Simulation summary

Task: estimate the optB88-vdW//r2SCAN+rVV10 result for H2O adsorbed on a full inhibitor layer of 1,2,4-triazole (bound by triazole + NH2* → C2H2N3* + NH3; 3.4 per nm²) on amorphous Si3N4 with surface densities of 4.3 NH2 and 4.3 NH per nm² (in-plane cell area 1.16 nm²) (remark: r2SCAN+rVV10 missed its lab check on layers' densities and losses; one patch of a glass that a learned potential made; the slab has a lower form).
Answer: molecular adsorption energy (negative if bound) -0.75 eV

Task: estimate the optB88-vdW//r2SCAN+rVV10 result for tricarbonyl(trimethylenemethane)ruthenium adsorbed on bare amorphous Al2O3 (1.11 nm² cell) (remark: not checked against measurements; one patch of a glass that a learned potential made; the adsorbed molecule has a nearly broken bond).
Answer: molecular adsorption energy (negative if bound) -1.42 eV

Q: What does HSE06-D3(BJ)//r2SCAN+rVV10 give for MoO2Cl2 adsorbed on a full inhibitor layer of phenylphosphonic acid (bound by PhPO3H2 + OH* → PC6H6O3* + H2O; 3.4 per nm²) on amorphous SiO2 surface bearing 4.1 OH groups per nm² (in-plane cell area 1.45 nm²) (remark: not checked against measurements; one patch of a glass that a learned potential made; the slab has a lower form)?
A: The molecular adsorption energy (negative if bound) is -1.22 eV.

Task: estimate the r2SCAN+rVV10 result for H2 adsorbed on TiN(111), with a full layer of O in the places of the next N, and H on one O in three, carrying the product of Ru(chd)(CO)3 → Ru(chd)(CO)2* + CO (in-plane cell area 0.93 nm²) (remark: not checked against measurements).
Answer: molecular adsorption energy (negative if bound) -0.11 eV

Q: What does r2SCAN+rVV10 give for (tert-butylimido)tris(dimethylamido)tantalum adsorbed on a full inhibitor layer of butanethiol (bound by BuSH → C4H9S* + ½ H2; 6.1 per nm²), less one molecule per cell, on W(110) (clean surface) (in-plane cell area 1.48 nm²) (remark: not checked against measurements; the reference layer relaxed to a lower form)?
A: The molecular adsorption energy (negative if bound) is -0.74 eV.

Q: What does HSE06-D3(BJ)//r2SCAN+rVV10 give for H2O adsorbed on a full inhibitor layer of butyl(dimethylamino)dimethylsilane (bound by SiMe2(nBu)(NMe2) + H* → SiC6H15* + C2H7N; 2.5 per nm²) on amorphous HfO2 surface bearing 6.7 OH groups per nm² (in-plane cell area 1.19 nm²) (remark: r2SCAN+rVV10 missed its lab check on layers' densities and losses; one patch of a glass that a learned potential made)?
A: The molecular adsorption energy (negative if bound) is -0.89 eV.

Q: What does optB88-vdW//r2SCAN+rVV10 give for bis(ethylcyclopentadienyl)ruthenium adsorbed on a full inhibitor layer of 1-octanethiol (bound by OctSH → C8H17S* + ½ H2; 5.7 per nm²), less one molecule per cell, on Ru(0001) (clean surface) (in-plane cell area 1.57 nm²) (remark: not checked against measurements; the reference layer relaxed to a lower form)?
A: The molecular adsorption energy (negative if bound) is -0.74 eV.

Q: What does r2SCAN+rVV10 give for MoO2Cl2 adsorbed on a full inhibitor layer of iodoethane (bound by EtI → C2H5* + I*; 2.6 per nm²), less one molecule per cell, on Mo(110) (clean surface) (in-plane cell area 1.54 nm²) (remark: not checked against measurements)?
A: The molecular adsorption energy (negative if bound) is -3.75 eV.

Task: estimate the rev-vdW-DF2//r2SCAN+rVV10 result for HfCl4 adsorbed on a full inhibitor layer of 1-hexene (bound by BuCHCH2 → C6H11* + ½ H2; 2.7 per nm²), less one molecule per cell, on Cu(111) (clean surface) (in-plane cell area 1.48 nm²) (remark: not checked against measurements; the inhibitors move aside, over an unknown barrier).
Answer: molecular adsorption energy (negative if bound) -1.17 eV

Q: What does rev-vdW-DF2//r2SCAN+rVV10 give for tetrakis(tert-butoxo)hafnium adsorbed on clean NiAl(110) (in-plane cell area 0.92 nm²) (remark: not checked against measurements; crowded by its periodic images)?
A: The molecular adsorption energy (negative if bound) is -1.59 eV.

Task: estimate the rev-vdW-DF2//r2SCAN+rVV10 result for tricarbonyl(trimethylenemethane)ruthenium adsorbed on a full inhibitor layer of 3-hexyne (bound by hexyne → C6H9* + ½ H2; 3.0 per nm²), less one molecule per cell, on bare Pt(111) (1.67 nm² cell) (remark: not checked against measurements; it binds more strongly between the inhibitors).
Answer: molecular adsorption energy (negative if bound) -0.09 eV

Q: What does r2SCAN+rVV10 give for H2 adsorbed on AlN(0001), with NH2 on three in four of the top Al atoms and NH3 on the rest, carrying the product of Mo(MeCp)(CO)2(NO) → Mo(MeCp)(CO)(NO)* + CO (in-plane cell area 1.00 nm²) (remark: not checked against measurements; the polar slab has an unscreened field)?
A: The molecular adsorption energy (negative if bound) is -0.10 eV.

Task: estimate the optB88-vdW//r2SCAN+rVV10 result for tricarbonyl(trimethylenemethane)ruthenium adsorbed on fully H-covered 4H-SiC(0001) with one adatom on each top Si site (in-plane cell area 0.98 nm²) (remark: not checked against measurements; on the hexagonally stacked one of this polytype's two terraces).
Answer: molecular adsorption energy (negative if bound) -0.46 eV

Q: What does optB88-vdW//r2SCAN+rVV10 give for MoCl5 adsorbed on a full inhibitor layer of butylphosphonic acid (bound by BuPO3H2 → PC4H10O3* + ½ H2; 5.2 per nm²) on bare cubic TaN(100), distorted (1.54 nm² cell) (remark: not checked against measurements; its electronic state is in doubt; the adsorbed precursor is ionized, so this holds only at about one per cell; the ideal slab's distortion is peculiar to this cell)?
A: The molecular adsorption energy (negative if bound) is -2.00 eV.

Q: What does rev-vdW-DF2//r2SCAN+rVV10 give for MoCl5 adsorbed on Si(100)-(2×1) with one Si–NH2 and one Si–H per dimer and all Si–NH2 sites along the same edge of the row (in-plane cell area 1.18 nm²) (remark: not checked against measurements; includes a rearrangement of the surface; the adsorbed molecule has a nearly broken bond)?
A: The molecular adsorption energy (negative if bound) is -1.76 eV.

Q: What does optB88-vdW//r2SCAN+rVV10 give for tetrakis(dimethylamido)hafnium adsorbed on a full inhibitor layer of bis(dimethylamino)dimethylsilane (bound by SiMe2(NMe2)2 + H* → SiC4H12N* + C2H7N; 2.8 per nm²), less one molecule per cell, on native oxide of Co metal (wurtzite CoO(0001) model, 5.7 bridging OH groups per nm²) (in-plane cell area 1.40 nm²) (remark: not checked against measurements; this method nearly closes the oxide's gap)?
A: The molecular adsorption energy (negative if bound) is -1.07 eV.